Calculated properties

We ran PBEsol + transition-state theory with r2SCAN vibrations on cubic rhodium monosilicide (RhSi) (space group P2_13) (0.2 at% Si above stoichiometry) (remark: the same calculation in r2SCAN missed its lab check on diffusion in compounds; a lower path may exist) and found that its Arrhenius activation energy of the Si net-transport diffusion coefficient (not the tracer one) at 300 °C is 3.44 eV, its log10 of the mass-transport (non-tracer) diffusion coefficient of Si in cm²/s at 100 °C is -44.3, its log10 of the mass-transport (non-tracer) diffusion coefficient of Si in cm²/s at 300 °C is -28.1 and its log10 of the mass-transport (non-tracer) diffusion coefficient of Si in cm²/s at 400 °C is -23.6.

We ran RPBE + transition-state theory with r2SCAN vibrations on rhombohedral calcium disilicide (CaSi2) (space group R-3m) (0.2 at% Ca above stoichiometry) (remark: the same calculation in r2SCAN missed its lab check on diffusion in compounds; a lower path may exist; may not be converged with the cell's size) and found that its activation energy for net-transport (non-tracer) diffusion of Si along the c axis at 300 °C is 3.32 eV, its log10 D_Si (cm²/s) at 100 °C, ∥ c, net transport, not tracer is -54.3, its log10 D_Si (cm²/s) at 300 °C, ∥ c, net transport, not tracer is -36.7 and its log10 D_Si (cm²/s) at 400 °C, ∥ c, net transport, not tracer is -32.4.

When orthorhombic nickel monosilicide (NiSi) (space group Pnma) (stoichiometric compound) is calculated with PBEsol + transition-state theory with r2SCAN vibrations (remark: the same calculation in r2SCAN missed its lab check on diffusion in compounds; a lower path may exist), the Arrhenius activation energy of the b-axis net-transport diffusion coefficient (not the tracer one) of Si at 300 °C is 2.54 eV, the log₁₀ of the b-axis Si diffusivity for net mass transport (not the tracer diffusivity) in cm²/s at 100 °C is -36.6, the log₁₀ of the b-axis Si diffusivity for net mass transport (not the tracer diffusivity) in cm²/s at 300 °C is -24.6 and the log₁₀ of the b-axis Si diffusivity for net mass transport (not the tracer diffusivity) in cm²/s at 400 °C is -21.3.

We ran r2SCAN + transition-state theory with r2SCAN vibrations on hexagonal tantalum disilicide (TaSi2) (space group P6_222) (stoichiometric compound) (remark: this method missed its lab check on diffusion in compounds; a lower path may exist) and found that its in-plane (basal) diffusion activation energy Q of Si at 300 °C (net atomic transport, not tracer) is 2.50 eV, its lg(D⊥c/(cm²/s)) of Si, net-transport non-tracer diffusivity, T = 100 °C is -35.6, its lg(D⊥c/(cm²/s)) of Si, net-transport non-tracer diffusivity, T = 300 °C is -23.9, its lg(D⊥c/(cm²/s)) of Si, net-transport non-tracer diffusivity, T = 400 °C is -20.6, its D0,⟂c(Si), net-transport diffusion coefficient, not tracer is 0.01 cm²/s and its Va of basal-plane D_Si (net-transport diffusivity, not tracer) is 0.99 atomic volumes.